{"formula": "ZnInGaO4", "sg": "R3m", "case": "vanadium (V, which isn't a vacancy) on Ga's site", "xc": "HSE06 hybrid DFT", "remark": "this method missed its lab check", "most positive stable charge state [e]": 2, "minimum stable charge state [e]": 0.00}
{"formula": "rutile MgF2", "sg": "P42/mnm", "case": "Hf on Mg's site", "xc": "HSE06 hybrid DFT", "most positive stable charge state [e]": 2, "minimum stable charge state [e]": -1}
{"formula": "In3AlAs4", "sg": "P-43m, cubic", "case": "H(As), alloy with ordered site occupancies", "xc": "r²SCAN+rVV10 with HSE06 band edges", "most positive stable charge state [e]": 2, "minimum stable charge state [e]": 0.00}
{"formula": "2H-MoTe2", "sg": "P63/mmc", "case": "Cl on Te's site", "xc": "DD-RSH-CAM", "remark": "a further charge may be stable; this method missed its lab check", "most positive stable charge state [e]": 1, "minimum stable charge state [e]": 0.00}
{"formula": "Si2ON2", "sg": "Cmc21, orthorhombic", "case": "Ti(i)", "xc": "HSE06 hybrid DFT", "remark": "a lower state may be missing; this method missed its lab check", "most positive stable charge state [e]": 3}
{"formula": "wurtzite InN", "sg": "P63mc, hexagonal", "case": "As(N)", "xc": "HSE06 hybrid DFT", "remark": "this method missed its lab check", "most positive stable charge state [e]": 1, "minimum stable charge state [e]": 0.00}
{"formula": "monoclinic Ga2O3", "case": "Si(O), at the 4i position with 3 Ga nearest neighbours at 1.87 Å on average", "xc": "r²SCAN with HSE06 band edges", "remark": "a lower state may be missing; a further charge may be stable", "most positive stable charge state [e]": 4, "minimum stable charge state [e]": 0.00}
{"formula": "orthorhombic GeSe", "case": "Sb(Se)", "xc": "DD-RSH-CAM", "remark": "this method missed its lab check", "most positive stable charge state [e]": 0.00, "minimum stable charge state [e]": -1}
{"formula": "cubic Sc2O3", "case": "Cl(O)", "xc": "HSE06 hybrid DFT", "remark": "this method missed its lab check", "most positive stable charge state [e]": 1, "minimum stable charge state [e]": -1}
{"formula": "HfZrO4", "sg": "Cmmm", "case": "Bi on Hf's site", "xc": "r²SCAN with HSE06 band edges", "remark": "this method missed its lab check", "most positive stable charge state [e]": 1, "minimum stable charge state [e]": -1}
{"formula": "2H-WS2", "sg": "P63/mmc", "case": "interstitial Ni", "xc": "HSE06 hybrid DFT", "remark": "a lower state may be missing; a further charge may be stable; this method missed its lab check", "most positive stable charge state [e]": 1, "minimum stable charge state [e]": 0.00}
{"formula": "CdI2-type HfS2", "case": "W(Hf)", "xc": "HSE06 hybrid DFT", "most positive stable charge state [e]": 2, "minimum stable charge state [e]": -1}
{"formula": "zinc-blende CdS", "sg": "F-43m", "case": "W on Cd's site", "xc": "r²SCAN with HSE06 band edges", "remark": "a charge may not be stable; a further charge may be stable", "most positive stable charge state [e]": 4}
{"formula": "single Co atom adsorbed on suspended single-layer black phosphorus", "xc": "HSE06 hybrid DFT", "maximum stable charge state [e]": 1, "lowest stable charge state [e]": 0.00}
{"formula": "zincblende GaP", "sg": "F-43m, cubic", "case": "Hf(Ga)", "xc": "r²SCAN with HSE06 band edges", "remark": "this method missed its lab check", "most positive stable charge state [e]": 1, "minimum stable charge state [e]": -1}
{"formula": "C", "sg": "Fd-3m, cubic", "case": "Sb(C)", "xc": "HSE06 hybrid DFT", "remark": "a further charge may be stable; this method missed its lab check", "most positive stable charge state [e]": 1, "minimum stable charge state [e]": 0.00}